Crystal; Symmetry; Theory; Density of states within about 0.2 eV of the Fermi level [states/eV per atom]
Sn5Si2C; P3m1; r2SCAN+SOC; 0.176